Calculated properties

reaction NiCp(NO)* → Ni(Cp)* + NO* on Si-terminated NiSi2(111) precovered with 7.8 Cl per nm², supercell area of 1.15 nm² by harmonic transition-state theory on rev-vdW-DF2 (remark: this method missed its lab check on clean surfaces' barriers; the surface itself rearranges; the layer rearranges into a higher form than its reference, and a lower one may exist; any barrier to entering the layer is left out; only an estimate, as no saddle converged; may be too fast, as any rise to the separated fragments isn't counted) -> log10(sr) at 300 °C, with sr the reactive sticking coefficient without blocking by the layer -12.0
reaction Co(tmeda)Cl2* → Co(CH3N(CH3)CH2CHN(CH3)CH3)Cl2* + H* on Si-terminated CoSi2(111) precovered with 8.1 H per nm², 1.49 nm² cell, tmeda: tetramethylethylenediamine by harmonic transition-state theory on rev-vdW-DF2 (remark: this method missed its lab check on clean surfaces' barriers; the layer has a lower arrangement that the search missed; the barrier may be too low, as DFT didn't follow the whole path; may be too fast, as any rise to the separated fragments isn't counted) -> log10(sr) at 300 °C, with sr the reactive sticking coefficient without blocking by the layer -0.1
reaction MoO2(acac)2* → MoO(acac)2* + O* on Mo(110) precovered with 1.1 acac per nm², 1.75 nm² cell, acac: acetylacetonate by harmonic transition-state theory on RPBE//rev-vdW-DF2 (remark: the saddle has no imaginary mode on a rigid slab; the search may have missed a lower arrangement of the layer; may be too fast, as any rise to the separated fragments isn't counted) -> log10(sr) at 300 °C, with sr the reactive sticking coefficient without blocking by the layer 0.0
reaction Rh(Me-amd)(CO)2* → Rh(Me-amd)(CO)* + CO* on Rh(111) precovered with 7.6 CO per nm², 1.57 nm² cell, Me-amd: N,N'-dimethylacetamidinate by harmonic transition-state theory on rev-vdW-DF2 (remark: this method missed its lab check on clean surfaces' barriers; any barrier to entering the layer is left out; may be too fast, as any rise to the separated fragments isn't counted) -> log10(sr) at 300 °C, with sr the reactive sticking coefficient without blocking by the layer 0.0
surface reaction HCOOH* → HCOO* + H* over Ru(0001) at a chd coverage of 1.3 per nm², 1.59 nm² cell, chd: 1,3-cyclohexadiene by harmonic transition-state theory on rev-vdW-DF2 (remark: this method missed its lab check on clean surfaces' barriers; the search may have missed a lower arrangement of the layer; any barrier to entering the layer is left out) -> log10(sr) at 300 °C, with sr the reactive sticking coefficient without blocking by the layer 0.0
reaction NiCp(NO)* → Ni(cyclo[CCHCHCHCH])(NO)* + H* on Ni-terminated δ-Ni2Si(100) (axes b < a < c) precovered with 2.9 N(CH3)2 per nm², supercell area of 1.05 nm² by harmonic transition-state theory on rev-vdW-DF2 (remark: this method missed its lab check on clean surfaces' barriers; the surface itself rearranges; may be too fast, as any rise to the separated fragments isn't counted) -> log10(sr) at 300 °C, with sr the reactive sticking coefficient without blocking by the layer 0.0
reaction Ni(dmap)2* → Ni(CH3N(CH3)CH2C(CH3)O)(dmap)* + H* on Al/Ni-terminated NiAl(110) precovered with 1.2 dmap per nm², 1.64 nm² cell, dmap: 1-dimethylamino-2-propoxide by harmonic transition-state theory on rev-vdW-DF2 (remark: this method missed its lab check on clean surfaces' barriers; the layer has a lower arrangement that the search missed; the search may have missed a lower arrangement of the layer; any barrier to entering the layer is left out; may be too fast, as any rise to the separated fragments isn't counted) -> log10(sr) at 300 °C, with sr the reactive sticking coefficient without blocking by the layer -1.8
reaction Ti(N(CH3)2)3(Cp)* → Ti(CH3NCH2)(N(CH3)2)2(Cp)* + H* on Si-terminated C54-TiSi2(111) precovered with 4.4 I per nm², supercell area of 1.82 nm² by harmonic transition-state theory on RPBE//rev-vdW-DF2 (remark: may be too fast, as any rise to the separated fragments isn't counted) -> log10(sr) at 300 °C, with sr the reactive sticking coefficient without blocking by the layer -24.1
the reaction Al(CH3)2Cl* → Al(CH3)Cl* + CH3* on Al-terminated Al3Ti(110) precovered with 3.6 N(CH3)2 per nm², 1.4 nm² cell by harmonic transition-state theory on r2SCAN+rVV10//rev-vdW-DF2 (remark: the same calculation in rev-vdW-DF2 missed its lab check on clean surfaces' barriers; the layer rearranges into a higher form than its reference, and a lower one may exist; no saddle, as the path falls straight to the products; may be too fast, as any rise to the separated fragments isn't counted) -> log10(sr) at 300 °C, with sr the reactive sticking coefficient without blocking by the layer -2.5
the reaction Cu(hfac)(vtms)* → Cu(hfac)* + vtms* on Al-terminated θ-CuAl2(001) precovered with 13.7 H per nm², 1.83 nm² cell, hfac: hexafluoroacetylacetonate, vtms: vinyltrimethylsilane, SiC5H12 by harmonic transition-state theory on rev-vdW-DF2 (remark: this method missed its lab check on clean surfaces' barriers; the barrier may be far too high, as the path may not begin at the reactant's lowest pose; the saddle has no imaginary mode on a rigid slab; the surface itself rearranges; the layer rearranges into a higher form than its reference, and a lower one may exist; may include a further rebuilding of the surface; may be too fast, as any rise to the separated fragments isn't counted; further bonds break past the saddle) -> log10(sr) at 300 °C, with sr the reactive sticking coefficient without blocking by the layer 0.0
the reaction Ir(CH2CHCH2)(CO)3* → Ir(CH2CCH2)(CO)3* + H* on Ir(211) precovered with 7.7 NH per nm², 1.82 nm² cell by harmonic transition-state theory on RPBE//rev-vdW-DF2 (remark: the barrier may be far too high, as the path may not begin at the reactant's lowest pose; may be too fast, as any rise to the separated fragments isn't counted) -> log10(sr) at 300 °C, with sr the reactive sticking coefficient without blocking by the layer -9.1
Br transfer to the surface (WBr5* → WBr4* + Br*) on the Si-terminated (112) slab of tetragonal WSi2 with a preadsorbed I layer of 5.6 atoms nm⁻², supercell area of 1.24 nm² by harmonic transition-state theory on RPBE//rev-vdW-DF2 (remark: the layer has a lower arrangement that the search missed; the surface itself rearranges; the layer rearranges into a higher form than its reference, and a lower one may exist; may include a further rebuilding of the surface; any barrier to entering the layer is left out; may be too fast, as any rise to the separated fragments isn't counted) -> log10(sr) at 300 °C, with sr the reactive sticking coefficient without blocking by the layer -21.9
CoH(PF3)4* ⟶ CoH(PF3)3* + PF3* on Co/Si-terminated CoSi(100) with a prior PF3 areal density of 2.6 per nm², supercell area of 1.56 nm² by harmonic transition-state theory on optB88-vdW//rev-vdW-DF2 (remark: the same calculation in rev-vdW-DF2 missed its lab check on clean surfaces' barriers; any barrier to entering the layer is left out; an earlier saddle may be higher; may be too fast, as any rise to the separated fragments isn't counted) -> log10(sr) at 300 °C, with sr the reactive sticking coefficient without blocking by the layer 0.0
SiH3N(CH3)2* → SiH2N(CH3)2* + H* step on NiSi(111) with Ni/Si termination and a dmap precoverage of 1.9 nm⁻², 1.54 nm² cell, dmap: 1-dimethylamino-2-propoxide by harmonic transition-state theory on optB88-vdW//rev-vdW-DF2 (remark: the same calculation in rev-vdW-DF2 missed its lab check on clean surfaces' barriers; the layer has a lower arrangement that the search missed; any barrier to entering the layer is left out; may be too fast, as any rise to the separated fragments isn't counted) -> log10(sr) at 300 °C, with sr the reactive sticking coefficient without blocking by the layer 0.0
reaction Sc(Me-amd)Cp2* → Sc(cyclo[CCHCHCHCH])(Me-amd)(Cp)* + H* on Al/Sc-terminated Al3Sc(111) precovered with 2.0 (Cp) per nm², 2.03 nm² cell, Me-amd: N,N'-dimethylacetamidinate by harmonic transition-state theory on optB88-vdW//rev-vdW-DF2 (remark: the same calculation in rev-vdW-DF2 missed its lab check on clean surfaces' barriers; any barrier to entering the layer is left out; may be too fast, as any rise to the separated fragments isn't counted) -> log10(sr) at 300 °C, with sr the reactive sticking coefficient without blocking by the layer -5.2
reaction Si2H6* → SiH3SiH2* + H* on Si-terminated PtSi(011) (axes b < a < c) precovered with 3.8 CH3 per nm², supercell area of 1.58 nm² by harmonic transition-state theory on RPBE//rev-vdW-DF2 (remark: any barrier to entering the layer is left out) -> log10(sr) at 300 °C, with sr the reactive sticking coefficient without blocking by the layer -8.4
reaction AlH3(N(CH3)3)* → AlH3* + N(CH3)3* on Al-terminated RuAl(100) precovered with 2.5 acac per nm², 1.61 nm² cell, acac: acetylacetonate by harmonic transition-state theory on RPBE//rev-vdW-DF2 (remark: the barrier may be too high, as the path starts above the reactants' lowest state; may be too fast, as any rise to the separated fragments isn't counted) -> log10(sr) at 300 °C, with sr the reactive sticking coefficient without blocking by the layer -12.4
Si3H8* dissociation into SiH3SiHSiH3* and H* on Si-terminated NbSi2(10-12) with 6.5 preadsorbed Br atoms per nm², supercell area of 1.53 nm² by harmonic transition-state theory on r2SCAN+rVV10//rev-vdW-DF2 (remark: the same calculation in rev-vdW-DF2 missed its lab check on clean surfaces' barriers; the surface itself rearranges; the layer rearranges into a higher form than its reference, and a lower one may exist; the barrier may be far too high, as the top wasn't joined to the reactant; getting through the layer probably has a higher barrier; no saddle, as the path falls straight to the products) -> log10(sr) at 300 °C, with sr the reactive sticking coefficient without blocking by the layer -11.9
H transfer to the surface (SiH3N(CH3)2* → SiH2N(CH3)2* + H*) on the Si-terminated (112) slab of tetragonal MoSi2 with a preadsorbed Cl layer of 8.1 atoms nm⁻², supercell area of 1.24 nm² by harmonic transition-state theory on RPBE//rev-vdW-DF2 (remark: the layer has a lower arrangement that the search missed; the saddle has no imaginary mode on a rigid slab; the surface itself rearranges; may include a further rebuilding of the surface; may be too fast, as any rise to the separated fragments isn't counted) -> log10(sr) at 300 °C, with sr the reactive sticking coefficient without blocking by the layer -26.6